[MACE-MPA-0 (machine-learned potential)] ScNbP2 (space group R3m, no. 160): formation energy per atom = -1.17 eV per atom
[TASK] BaGeTe2 (space group R-3m, no. 166) (remark: doubtful): orientationally averaged effective hole mass (harmonic average) = 0.515 m_e
[PBEsol on HSE06 bands+SOC] BeCdSe2 (space group P-4m2, no. 115), -0.5% (001) biaxial strain: electron mobility averaged over all directions at 300 K = 485.6 cm²/Vs, 300 K electron mobility averaged within the strain plane = 485.8 cm²/Vs, electron mobility perpendicular to the strained plane at 300 K = 485.0 cm²/Vs, directionally averaged hole mobility at 300 K = 108.5 cm²/Vs, hole mobility at 300 K averaged over directions in the strained plane = 118.9 cm²/Vs, hole drift mobility perpendicular to the plane of strain (T = 300 K) = 87.86 cm²/Vs
[TASK] Al2S2Te (space group I4_1md, no. 109): calculated band gap = 3.80 eV
[optB88-vdW] Sc3HgGa2 (space group P4/mmm, no. 123): calculated band gap = 0.00 eV
[HSE06 hybrid DFT] Cu2MgGeSe4 (space group I-42m, no. 121), lattice parameters set to Cu2CdGeSe4 values: calculated band gap = 1.23 eV
[r²SCAN+D3(BJ)] V4Se4Br3Cl (space group Cm, no. 8) (remark: doubtful: the cell and its end members may not have kept one structure): VSeBr–VSeCl mixing energy (P21/m endmembers as reference) = 1.853 meV/atom
[TPSS] NiRhAl3 (space group Cmcm, no. 63): calculated band gap = 0.00 eV
[r2SCAN meta-GGA] MgAg2SnSe4 (space group I-42m, no. 121), +1% (100) biaxial strain: frequency of the lowest Γ-point optical mode (negative values denote imaginary frequencies) = 35.55 cm^-1
[PET-OMat-S (machine-learned potential)] MoCo2 (space group Immm, no. 71): V/N = 12.1 Å^3/atom
[r²SCAN+SOC] Cu2In3 (space group P-3m1, no. 164): formation energy per atom = 0.01 eV per atom
[DFT (PBEsol)] Ca2PdO4 (space group Cmmm, no. 65): ε(0) = 10.7
[DFT-LDA] BeSnPAs (space group I2_12_12_1, no. 24): orientationally averaged effective hole mass (harmonic average) = 0.178 m_e
[DFT-LDA] ordered Zn0.5Hg0.5S (space group P3m1, no. 156) (remark: without LO-TO splitting): ω_max(Γ) = 346 cm^-1
[r²SCAN+D3(BJ)] Cs3RbCu2AsP (space group Pm) (remark: doubtful: it includes the strain energy of another functional's geometry): Cs3RbCu2As2–Cs3RbCu2P2 mixing energy (Pm endmembers as reference) = -2.880 meV/atom
[r²SCAN+D3(BJ)] Zn4TeSeCl4 (space group C2/m, no. 12): V/N = 22.1 Å^3/atom
[r2SCAN meta-GGA] ScTe (scandium monotelluride) (space group P-6m2, no. 187): mean density of states in a window of roughly ±0.2 eV centred on EF = 1.339 states/eV per atom, ⟨vF⟩ = 2.576 10⁵ m/s, directionally averaged bare plasma frequency = 3.511 eV, ab-plane unscreened plasma frequency = 3.587 eV, c-axis Drude plasma frequency = 3.355 eV, orientationally averaged ρλ figure of merit = 12.41 10⁻¹⁶ Ω m²
[HSE06 hybrid DFT] BiAlO3 (space group P4mm), at 20 GPa: a = 3.647 angstrom, lattice constant c = 3.724 angstrom, mass density = 9.520 g/cm^3, average nearest-neighbour interatomic distance = 1.923 angstrom, distance from aluminum to the closest atom in its first coordination shell = 1.799 angstrom, longest Al–neighbour distance in the first coordination sphere = 1.830 angstrom; vs expt.: BiAlO3 (perovskite, R3c) at ambient pressure: density = 8.201 g/cm³ (from unit-cell volume)
[mTASK] HfSn2S6 (space group R-3, no. 148): orientationally averaged effective hole mass (harmonic average) = 0.899 m_e
[HISS] K6Ag2IBr3 (space group C2, no. 5) (remark: doubtful): effective mass of electrons = 0.70 m_e
[PET-OMat-S (machine-learned potential)] Li2BaAsP (space group I4mm, no. 107): isotropic shear modulus μ (Hill approximation) = 31.91 GPa, Young's modulus E in the Hill approximation = 77.33 GPa, elastic stiffness constant C11 = 88.51 GPa, elastic stiffness constant C12 = 35.11 GPa, elastic stiffness constant C13 = 13.50 GPa, elastic stiffness constant C33 = 101.3 GPa
[PET-OMAD-S (machine-learned potential)] fluorite-type PtIn2, under biaxial strain of +2.4% in the (111) plane, other dimensions fixed (remark: without LO-TO splitting): ω_max(Γ) = 125 cm^-1
[r2SCAN meta-GGA] Cd3Hg3S2Se4 (space group P-3m1), on the lattice of Cd3Sn3S2Se4: frequency of the lowest Γ-point optical mode (negative values denote imaginary frequencies) = -101.4 cm^-1
[AM05] RbLiHgF6 (space group P312, no. 149) (remark: doubtful: it includes the strain energy of another functional's geometry): formation energy per atom = -1.77 eV per atom
[r2SCAN meta-GGA] NaLiSrSiO4 (space group I-4, no. 82): formation energy per atom = -2.79 eV per atom
[PBE0] ilmenite-type CaPbO3 (space group R-3): V/N = 14.3 Å^3/atom
[r²SCAN+rVV10] TaSeS (space group P2/m, no. 10): V/N = 21.1 Å^3/atom
[DFT (PBEsol)] AlBNP (space group Pmc2_1, no. 26), +1% (001) biaxial strain: E_strain = 2.377 meV/atom, average in-plane stress (σxx + σyy)/2 (tensile > 0) = 3.293 GPa
[PET-OMAD-S (machine-learned potential)] InGa2Al2N5 (space group Imm2, no. 44): isotropic shear modulus μ (Hill approximation) = 90.43 GPa, Young's modulus E in the Hill approximation = 231.3 GPa, νH = 0.279, calculated Vickers hardness (empirical relation) = 13.65 GPa, longitudinal wave speed cL in a polycrystal = 7.418 km/s, transverse acoustic velocity vT in polycrystalline form = 4.108 km/s
[r2SCAN meta-GGA] BaIrGe (space group P4/nmm, no. 129), +3% (001) biaxial strain (remark: doubtful: it relaxed to a cell whose proportions differ from the given one's by over 8%): frequency of the lowest Γ-point optical mode (negative values denote imaginary frequencies) = 64.36 cm^-1
[r2SCAN meta-GGA] K2RuO2Cl4 (space group I4/mmm, no. 139): frequency of the highest optical mode at Γ in the computed cell = 910.5 cm^-1
[r2SCAN meta-GGA] PbSnSSe (space group R3m, no. 160), under biaxial strain of +2.4% in the (0001) plane, other dimensions fixed (remark: doubtful: the cells may differ in a second way, such as a distortion that only some of them made, so their differences needn't come from the stated change): average nearest-neighbour interatomic distance = 2.927 angstrom, distance from selenium to the closest atom in its first coordination shell = 2.941 angstrom, longest Se–neighbour distance in the first coordination sphere = 3.192 angstrom